First-principles data

crystal; system; method; mean Hf–Cl bond distance [Å]; mean Hf–C bond distance [Å]; mean Hf–B bond distance [Å]; shortest intermolecular C···C distance [Å]; shortest intermolecular H···H distance [Å]; shortest intermolecular d(Cl···H) [Å]
solid Hf(C5H5)2(CH6B)Cl (CH6B has SMILES [BH3-]C); molecular crystal, SG P21/c, 8 f.u./primitive cell, hypothetical packing modeled on the Zr analog; rev-vdW-DF2; 2.479; 2.489; 2.535; 3.07; 1.98; 2.66